* body-centered cubic gold, (110) facet, t_film = 9.2 Å: PBE+rVV10L (remark: doubtful: it includes the strain energy of another functional's geometry) E_surf 1.09 J/m²; vs lab value: Au (Fm-3m): mean surface energy = 1.39 J/m² (polycrystal)